First-principles data

Within hybrid DFT (HSE06), tetragonal lanthanum lutetium phosphide (LaLuP<sub>2</sub>) (P4/mmm, #123) (remark: doubtful: it includes the strain energy of another functional's geometry) is found to have a formation energy of -1.68 eV atom⁻¹.

hexagonal intermetallic LaAgPb (P6<sub>3</sub>mc, #186) was studied in OFR2, where its formation energy equals -0.59 eV atom⁻¹.

Within DFT (LDA), orthorhombic magnesium lead zinc telluride (MgPb<sub>2</sub>Zn<sub>3</sub>Te<sub>6</sub>) (Pmm2, #25) (remark: doubtful: it includes the strain energy of another functional's geometry) is found to have a formation energy of -0.28 eV atom⁻¹.

Within MS0, tetragonal intermetallic CrNi<sub>6</sub>Sn (P4/mmm, #123) (remark: doubtful) is found to have a formation energy of -0.07 eV atom⁻¹.

Within DFT-PBEsol, La2S2Te (P-3m1) is found to have a formation energy of -2.04 eV atom⁻¹.

Within SCAN+rVV10, monoclinic intermetallic Ca<sub>8</sub>CuNi<sub>3</sub> (Pm, #6) (remark: doubtful: it includes the strain energy of another functional's geometry) is found to have a formation energy of -0.09 eV atom⁻¹.

Within PET-MAD-S 1.6 (machine-learned potential), Pb4ZnSeTe4 (R3m) is found to have a formation energy of -0.47 eV atom⁻¹.

Within DFT-PBEsol, Sc3In3WO12 (R3) is found to have a formation energy of -2.56 eV atom⁻¹.